RPBE gives tantalum disilicide (TaSi$_{2}$) in #180 (C40 crystal, shear plane (0001), shear direction [$\bar{1}$2$\bar{1}$0], cell otherwise free to relax) (remark: not checked against measurements) an engineering shear strain at the peak stress of 19.2 %. PBEsol gives BeSe in F-43m (in shear on (111) along [11-2], other stresses relaxed) (remark: not checked against measurements; another distortion may set in much earlier) an engineering shear strain at the peak stress of 49 %. PBEsol gives beryllium telluride (BeTe) in #216 (fully relaxed (111)[$\bar{1}$$\bar{1}$2] shear deformation) (remark: not checked against measurements) an engineering shear strain at the peak stress of 32.4 %. PBEsol gives iron monoaluminide (FeAl) in #221 (fully relaxed (112)[$\bar{1}$$\bar{1}$1] shear deformation) (remark: not checked against measurements; in r2SCAN an instability sets in before the peak) an engineering shear strain at the peak stress of 21 %.